First-principles data

When the reaction B-O + H2 → B-H + H-O of one molecule with one B-O bond in borosilicate glass with a 4:15 molar ratio of boron to silicon (model composition Si30B8O72) (at one 1.37 Å bond picked for a low transition state, with the attacked B bonded to 3 O, and the leaving O to 1 B and 1 Si at an angle of 124° to the bond) is calculated with rev-vdW-DF2 on r2SCAN+rVV10 geometries (remark: the same calculation in r2SCAN+rVV10 missed its lab check on reaction energies; the glass is a bond-switching model), the overall reaction energy from the free gas molecule and guest-free glass to the product (negative if downhill) is 0.71 eV. We ran DFT (r2SCAN) on interstitial Ga at the perfect 60° dislocation in Si (Fd-3m) (Burgers vector 1/2⟨110⟩, line along ⟨110⟩, glide plane (111), core structure: glide set, with a 5/7 ring and its core atoms paired along the line, one defect per 15.4 Å of line) (remark: this method missed its lab check) and found that its defect–dislocation binding energy at EF = EV + 0.21 eV, positive for attraction is 1.67 eV and its defect–dislocation binding energy at EF = EV + 0.34 eV, positive for attraction is 1.67 eV. When one Ti atom on a free-standing pristine MoTe2 monolayer with the trigonal prismatic 1H structure is calculated with r2SCAN+rVV10 (remark: this method missed its lab check; at its deepest site the atom has taken the place of one Mo, which it pushed off), the E_sheet + E_free atom − E_sheet+atom at the most stable site is 4.39 eV and the adsorption energy at the most stable site relative to bulk Ti, negative if more stable than the bulk is 0.49 eV. We ran DFT-PBEsol on Ge3N4 (P6_3/m, No. 176) (β-Si3N4-type structure, in shear on (0001) along [-12-10], other stresses relaxed) (remark: not checked against measurements) and found that its shear strain (engineering) at peak stress is 22.8 %. When wurtzite-type ZnS with calcium substituted on 4.17% of the cation sites (stress-free, one quasi-random Zn46Ca2S48 cell, single domain) is calculated with DFT (r2SCAN) (remark: not checked against measurements), the piezoelectric tensor element e33 is 0.27 C/m², the piezoelectric tensor element e31 is -0.17 C/m², the piezoelectric tensor element e15 is -0.12 C/m² and the e31,f piezoelectric coefficient of a substrate-clamped film is -0.27 C/m². When the transition state of the gas-phase protolysis Ru(C2H5)Cp(CO)2 + CH3SH → Ru(CH3S)Cp(CO)2 + C2H6 (singlet path) is calculated with ωB97X-D3(BJ), the r_H–C (forming bond) is 1.30 Å and the Mayer bond order between the bond-forming H and C atoms is 0.42. We ran RPBE on rescaled r2SCAN geometries on one N atom captured by the Ta monovacancy in Ta2C (P-3m1, No. 164) (N next to 5 Ta and 1 C, host C displaced off the lattice sites) (remark: not checked against measurements) and found that its interstitial N–vacancy binding energy without zero-point correction (positive = attractive) is 1.25 eV and its Eb(N–vacancy) for interstitial N (positive = bound, incl. r²SCAN ZPE) is 1.25 eV. We ran hybrid DFT (HSE06) on a zirconium interstitial (Zr_i) in m-ZrO2 (net spin 1 μB at charge +3 and 0 μB at charge +2) (remark: the host also self-traps holes; such energies were too low in their lab check) and found that its vertical photoluminescence energy for hole capture at charge +2 is 2.88 eV and its vertical hole photoionization energy of the defect in charge state +3 is 4.38 eV.